Calculated properties

clean (100) surface of silicon with p(2×2) ordering of buckled dimers, Si atom (in C2H6ClSi; bonded to 2 C and Cl, and to Si of the surface) of reacted SiMe2Cl2 (split into C2H6ClSi (on Si) and Cl (on Si)), surface coverage 0.85 nm⁻² by HSE06 ΔSCF on r²SCAN+rVV10 geometries (remark: not checked against measurements; other products may be lower) -> core-level Si 2p3/2 binding-energy shift (relative to Si bonded to 2 C and 2 Cl in gaseous SiMe2Cl2) -2.29 eV